Crystal  Space group  Theory  Calculated band gap [eV]
PdRuSb  F-43m  r2SCAN  0.0
Sc3Hf2N4  R-3m  HSE06  0.0